At the PBEsol0 level, hexagonal tungsten disulfide (space group P6₃/mmc) (+3.6% isotropic strain within the (0001) plane) shows a computed Eg of 1.70 eV. In the lab, unstrained WS2 (P63/mmc) shows a band gap of 1.35 eV (indirect, bulk).